First-principles data

Within WC, AlGaCu2O4 (P-3m1) is found to have a conduction-band effective mass of 0.52 mₑ. Within MACE-MPA-0 (machine-learned potential), PbMnSTe (R3m) (remark: not the ground state; doubtful: it relaxed to a cell whose proportions differ from the given one's by over 8%) is found to have an elastic modulus C44 of 21.17 GPa, a ν_VRH of 0.356, an aggregate compressional wave velocity V_P of 3.123 km s⁻¹, a transverse acoustic velocity v_T in polycrystalline form of 1.476 km s⁻¹ and a θ_D^el of 168.3 K. Ta2O5 (Cmmm) (+0.8% uniaxial strain along [010]) was studied in PW91, where its energy difference ΔE with respect to the unstrained lattice equals 0.610 meV atom⁻¹ and its uniaxial stress (tension positive) equals 1.902 GPa. Within DFT-PBEsol, TaAg3Se2Te2 (Cmm2) (remark: doubtful) is found to have a conduction-band effective mass of 0.97 mₑ. TaAlW5Mo (R3m) was studied in PET-OMat-S (machine-learned potential), where its V/N equals 16.2 Å^3/atom. Within PBE+U, GdLa3O4Br4 (P4mm) is found to have an a-axis lattice constant of 4.041 angstrom and a unit-cell parameter c of 17.79 angstrom. ZnSiP2 (P3m1) was studied in DFT-PBE, where its mean density of states in a window of roughly ±0.2 eV centred on E_F equals 0.212 states/eV per atom and its Fermi velocity averaged over the Fermi surface equals 3.378 10⁵ m/s. An atomically thin sheet of stannic selenide (in-plane strain: +1.5%, biaxial) was studied in DFT-r2SCAN, where its calculated smallest direct gap equals 1.450 eV. Within DFT-PBE, scandium orthotantalate (P-4m2) (remark: doubtful) is found to have a conduction-band effective mass of 0.67 mₑ. Al2InScN4 (I-4) (biaxial ε_∥ = -1%, (001) plane) was studied in LAK, where its calculated smallest direct gap equals 3.503 eV. Si3H (P-3m1) (+1% biaxial strain in the (0001) plane) was studied in DFT (LDA), where its energy difference ΔE with respect to the unstrained lattice equals 2.116 meV atom⁻¹ and its mean biaxial stress (tension positive) equals 1.949 GPa. Within PET-OMat-S (machine-learned potential), NiAs-type aluminum monophosphide (P63/mmc) (remark: without LO-TO splitting) is found to have an ω_max(Γ) of 396 cm^-1.